At the DFT-r2SCAN level, Hf4 In1 Sn1 (space group Cmmm) shows a reflectance at 450 nm of 49 %, a reflectance at 550 nm of 55 %, a reflectance at 633 nm of 59 % and a reflectance at 650 nm of 59 %.
At the DFT-r2SCAN level, Al1 Ba1 Ga1 (space group C2) shows a reflectance at 450 nm of 52 %, a reflectance at 550 nm of 49 %, a reflectance at 633 nm of 47 % and a reflectance at 650 nm of 47 %.
At the DFT-r2SCAN level, Sc4AuGaC2 (space group P-6m2) shows a reflectance at 450 nm of 52 %, a reflectance at 550 nm of 54 %, a reflectance at 633 nm of 49 % and a reflectance at 650 nm of 47 %.
At the DFT-r2SCAN level, Al2 Ba1 Mg1 Si1 (space group Imm2) shows a reflectance at 450 nm of 57 %, a reflectance at 550 nm of 50 %, a reflectance at 633 nm of 51 % and a reflectance at 650 nm of 51 %.
According to DFT-r2SCAN, Ga1 Sc1 Y1 (space group P-62m) has a reflectance at 450 nm of 43 %, a reflectance at 550 nm of 49 %, a reflectance at 633 nm of 55 % and a reflectance at 650 nm of 54 %.
At the DFT-r2SCAN level, Co1 Ru2 Zr3 (space group P4/mmm) shows a reflectance at 450 nm of 49 %, a reflectance at 550 nm of 50 %, a reflectance at 633 nm of 50 % and a reflectance at 650 nm of 51 %.
At the DFT-r2SCAN level, Ag1 In3 La2 Pd2 Y1 (space group Amm2) shows a reflectance at 450 nm of 48 %, a reflectance at 550 nm of 55 %, a reflectance at 633 nm of 54 % and a reflectance at 650 nm of 54 %.
At the DFT-r2SCAN level, Cu1 Dy1 Sn1 (space group P6_3mc) shows a reflectance at 450 nm of 47 %, a reflectance at 550 nm of 56 %, a reflectance at 633 nm of 58 % and a reflectance at 650 nm of 57 %.
According to DFT-r2SCAN, Mo1 Pt1 V2 (space group P4/mmm) has a reflectance at 450 nm of 57 %, a reflectance at 550 nm of 60 %, a reflectance at 633 nm of 60 % and a reflectance at 650 nm of 59 %.
According to r2SCAN+rVV10, In2Se (diindium selenide) (space group C2/m) has a reflectance at 450 nm of 58 %, a reflectance at 550 nm of 55 %, a reflectance at 633 nm of 50 % and a reflectance at 650 nm of 50 %.
According to DFT-r2SCAN, Ti5Ru6Al (space group Immm) has a reflectance at 450 nm of 60 %, a reflectance at 550 nm of 59 %, a reflectance at 633 nm of 57 % and a reflectance at 650 nm of 58 %.
At the DFT-r2SCAN level, Chevrel-phase SnMo6S8 shows a reflectance at 450 nm of 42 %, a reflectance at 550 nm of 42 %, a reflectance at 633 nm of 42 % and a reflectance at 650 nm of 42 %.
According to DFT-r2SCAN, B2 MnNi has a reflectance at 450 nm of 36 %, a reflectance at 550 nm of 48 %, a reflectance at 633 nm of 52 % and a reflectance at 650 nm of 53 %.
According to r2SCAN+rVV10, As1 Te1 Th1 (space group P4/nmm) has a reflectance at 450 nm of 39 %, a reflectance at 550 nm of 32 %, a reflectance at 633 nm of 30 % and a reflectance at 650 nm of 29 %.
According to DFT-r2SCAN, Bi1 Ni1 Zr1 (space group F-43m) has a reflectance at 450 nm of 47 %, a reflectance at 550 nm of 47 %, a reflectance at 633 nm of 42 % and a reflectance at 650 nm of 41 %.
According to DFT-r2SCAN, Ga1 Mn1 Zr2 (space group P4/mmm) has a reflectance at 450 nm of 48 %, a reflectance at 550 nm of 54 %, a reflectance at 633 nm of 58 % and a reflectance at 650 nm of 59 %.
According to DFT-r2SCAN, P1 Rh1 Y1 (space group I4_1md) has a reflectance at 450 nm of 48 %, a reflectance at 550 nm of 53 %, a reflectance at 633 nm of 51 % and a reflectance at 650 nm of 52 %.
According to DFT-r2SCAN, C1 Hf1 Se1 Zr1 (space group P-3m1) has a reflectance at 450 nm of 36 %, a reflectance at 550 nm of 44 %, a reflectance at 633 nm of 51 % and a reflectance at 650 nm of 53 %.
According to DFT-r2SCAN, Cr3 Ir2 Rh3 (space group Immm) has a reflectance at 450 nm of 65 %, a reflectance at 550 nm of 64 %, a reflectance at 633 nm of 66 % and a reflectance at 650 nm of 67 %.
At the DFT-r2SCAN level, B4 Ir4 Sc1 (space group P4_2/nmc) shows a reflectance at 450 nm of 53 %, a reflectance at 550 nm of 51 %, a reflectance at 633 nm of 50 % and a reflectance at 650 nm of 51 %.
According to DFT-r2SCAN, CoAsTe (space group Pmn21) has a reflectance at 450 nm of 54 %, a reflectance at 550 nm of 53 %, a reflectance at 633 nm of 52 % and a reflectance at 650 nm of 52 %.
At the DFT-r2SCAN level, Pb1 Se2 Ta1 (space group P-6m2) shows a reflectance at 450 nm of 39 %, a reflectance at 550 nm of 36 %, a reflectance at 633 nm of 41 % and a reflectance at 650 nm of 42 %.
According to DFT-r2SCAN, Al1 Rh3 Sc2 (space group Cmmm) has a reflectance at 450 nm of 36 %, a reflectance at 550 nm of 46 %, a reflectance at 633 nm of 54 % and a reflectance at 650 nm of 55 %.
According to r2SCAN+rVV10, S1 Te1 Ti1 (space group P3m1) has a reflectance at 450 nm of 35 %, a reflectance at 550 nm of 41 %, a reflectance at 633 nm of 37 % and a reflectance at 650 nm of 37 %.